| Compound | Method | Interface energy [J/m²] |
|---|---|---|
| TiGe$_{2}$/GaSb(001) | r²SCAN | 1.05 |
| YSi/CdZnTe$_{2}$(001) | r²SCAN | -0.942 |
| TaSi$_{2}$/AlGaSb$_{2}$(001) | r²SCAN | 1.75 |
| Li/SiGe(001) | r²SCAN | -0.950 |
| ZrN/BeTe(110) | r²SCAN | 1.43 |
| Mo$_{3}$Si/ZnTe(110) | r²SCAN | 1.90 |
| Ta/Si(110) | r²SCAN | 0.276 |
| Ti/Si(110) | r²SCAN | -1.31 |
| Mo2C on AlAs(001) | r²SCAN | 1.99 |
| Au on GaSb(110) | r²SCAN | 0.438 |
| Ta/Ga$_{2}$AsSb(110) | r²SCAN | 0.727 |
| Tb/ZnTe(110) | r²SCAN | -2.33 |
| Hf/BAs(001) | r²SCAN | -0.394 |
| Ga on CdTe(001) | r²SCAN | 0.405 |
| Yb/InP(110) | r²SCAN | -2.86 |
| Pt2Si on BP(110) | r²SCAN | 1.47 |